Within r2SCAN+rVV10, AgGa<sub>2</sub>AsSe<sub>2</sub> (I-4m2, tetragonal) is found to have a highest phonon frequency ω<sub>max</sub> of 288 cm-1, a maximum ω<sub>LO</sub>(Γ) of 288 cm-1, a mean phonon frequency of 153 cm-1, a Debye temperature θ<sub>D</sub> from the average phonon frequency of 294 K, a widest phononic band gap of 9 cm-1 and a vibrational zero-point energy of 28.5 meV/atom.
Within r2SCAN+rVV10, rhombohedral perovskite CsGeCl<sub>3</sub> is found to have a highest phonon frequency ω<sub>max</sub> of 304 cm-1, a maximum ω<sub>LO</sub>(Γ) of 293 cm-1, a mean phonon frequency of 113 cm-1, a Debye temperature θ<sub>D</sub> from the average phonon frequency of 217 K, a widest phononic band gap of 24 cm-1 and a vibrational zero-point energy of 21.0 meV/atom.
Within DFT-r2SCAN, Mg<sub>3</sub>TeO<sub>6</sub> (R-3, rhombohedral) is found to have a highest phonon frequency ω<sub>max</sub> of 802 cm-1, a maximum ω<sub>LO</sub>(Γ) of 802 cm-1, a mean phonon frequency of 405 cm-1, a Debye temperature θ<sub>D</sub> from the average phonon frequency of 777 K, a widest phononic band gap of 84 cm-1 and a vibrational zero-point energy of 75.3 meV/atom. As measured, it has a Debye temperature of 320 K.
Within DFT-r2SCAN, Ag<sub>2</sub>HgSiS<sub>4</sub> (Pmn2<sub>1</sub>, orthorhombic) is found to have a highest phonon frequency ω<sub>max</sub> of 534 cm-1, a maximum ω<sub>LO</sub>(Γ) of 534 cm-1, a mean phonon frequency of 198 cm-1, a Debye temperature θ<sub>D</sub> from the average phonon frequency of 380 K, a widest phononic band gap of 95 cm-1 and a vibrational zero-point energy of 36.9 meV/atom.
Within r2SCAN+U, AgMnPdO<sub>4</sub> (Imma, orthorhombic) is found to have a highest phonon frequency ω<sub>max</sub> of 599 cm-1, a maximum ω<sub>LO</sub>(Γ) of 594 cm-1, a mean phonon frequency of 339 cm-1, a Debye temperature θ<sub>D</sub> from the average phonon frequency of 651 K, a widest phononic band gap of 13 cm-1 and a vibrational zero-point energy of 63.1 meV/atom.
FeIn<sub>2</sub>Se<sub>4</sub> (I-42m, tetragonal) was studied in r2SCAN+rVV10, where its highest phonon frequency ω<sub>max</sub> equals 244 cm-1, its maximum ω<sub>LO</sub>(Γ) equals 244 cm-1, its mean phonon frequency equals 142 cm-1, its Debye temperature θ<sub>D</sub> from the average phonon frequency equals 273 K, its widest phononic band gap equals 15 cm-1 and its vibrational zero-point energy equals 26.4 meV/atom.
ZnSeO<sub>3</sub> (Pnma, orthorhombic) was studied in DFT-r2SCAN, where its highest phonon frequency ω<sub>max</sub> equals 798 cm-1, its maximum ω<sub>LO</sub>(Γ) equals 798 cm-1, its mean phonon frequency equals 339 cm-1, its Debye temperature θ<sub>D</sub> from the average phonon frequency equals 650 K, its widest phononic band gap equals 126 cm-1 and its vibrational zero-point energy equals 63.1 meV/atom.
rutile FeF<sub>2</sub> (P4<sub>2</sub>/mnm, tetragonal) was studied in r2SCAN+U, where its highest phonon frequency ω<sub>max</sub> equals 533 cm-1, its maximum ω<sub>LO</sub>(Γ) equals 533 cm-1, its mean phonon frequency equals 258 cm-1, its Debye temperature θ<sub>D</sub> from the average phonon frequency equals 495 K, its widest phononic band gap equals 0 cm-1 and its vibrational zero-point energy equals 48.0 meV/atom. Experiment gives FeF2 (P42/mnm) a Debye temperature of 298 K.
Nb3Te4 (P63/m) was studied in r2SCAN+rVV10, where its highest phonon frequency ω<sub>max</sub> equals 247 cm-1, its mean phonon frequency equals 147 cm-1, its Debye temperature θ<sub>D</sub> from the average phonon frequency equals 282 K, its widest phononic band gap equals 0 cm-1, its vibrational zero-point energy equals 27.3 meV/atom and its specific heat at constant volume at 298 K equals 0.211 kJ/(kg K).
Ta<sub>5</sub>Ge<sub>3</sub> (I4/mcm, tetragonal) was studied in DFT-r2SCAN, where its highest phonon frequency ω<sub>max</sub> equals 301 cm-1, its mean phonon frequency equals 167 cm-1, its Debye temperature θ<sub>D</sub> from the average phonon frequency equals 321 K, its widest phononic band gap equals 17 cm-1, its vibrational zero-point energy equals 31.1 meV/atom and its specific heat at constant volume at 298 K equals 0.167 kJ/(kg K).
Within r2SCAN+U+rVV10, Al<sub>2</sub>TiBr<sub>8</sub> (C2/c, monoclinic) is found to have a highest phonon frequency ω<sub>max</sub> of 458 cm-1, a maximum ω<sub>LO</sub>(Γ) of 458 cm-1, a mean phonon frequency of 156 cm-1, a Debye temperature θ<sub>D</sub> from the average phonon frequency of 299 K, a widest phononic band gap of 130 cm-1 and a vibrational zero-point energy of 28.9 meV/atom.
Within DFT-r2SCAN, BaSbO(BO<sub>3</sub>) (Pnma, orthorhombic) is found to have a highest phonon frequency ω<sub>max</sub> of 1367 cm-1, a maximum ω<sub>LO</sub>(Γ) of 1367 cm-1, a mean phonon frequency of 418 cm-1, a Debye temperature θ<sub>D</sub> from the average phonon frequency of 801 K, a widest phononic band gap of 317 cm-1 and a vibrational zero-point energy of 77.7 meV/atom.
Within DFT-r2SCAN, rock-salt ScS is found to have a highest phonon frequency ω<sub>max</sub> of 332 cm-1, a mean phonon frequency of 222 cm-1, a Debye temperature θ<sub>D</sub> from the average phonon frequency of 427 K, a widest phononic band gap of 96 cm-1, a vibrational zero-point energy of 41.4 meV/atom and a specific heat at constant volume at 298 K of 0.582 kJ/(kg K).
Within r2SCAN+rVV10, Rb2TeSe2 (Cmc21) is found to have a highest phonon frequency ω<sub>max</sub> of 218 cm-1, a maximum ω<sub>LO</sub>(Γ) of 218 cm-1, a mean phonon frequency of 92 cm-1, a Debye temperature θ<sub>D</sub> from the average phonon frequency of 177 K, a widest phononic band gap of 51 cm-1 and a vibrational zero-point energy of 17.1 meV/atom.
Within r2SCAN+rVV10, Sr2OI2 (Ibam) is found to have a highest phonon frequency ω<sub>max</sub> of 463 cm-1, a mean phonon frequency of 145 cm-1, a Debye temperature θ<sub>D</sub> from the average phonon frequency of 277 K, a widest phononic band gap of 83 cm-1, a vibrational zero-point energy of 26.9 meV/atom and a specific heat at constant volume at 298 K of 0.263 kJ/(kg K).
Within r2SCAN+rVV10, GaS2 (P-1) is found to have a highest phonon frequency ω<sub>max</sub> of 473 cm-1, a mean phonon frequency of 228 cm-1, a Debye temperature θ<sub>D</sub> from the average phonon frequency of 438 K, a widest phononic band gap of 53 cm-1, a vibrational zero-point energy of 42.4 meV/atom and a specific heat at constant volume at 298 K of 0.494 kJ/(kg K).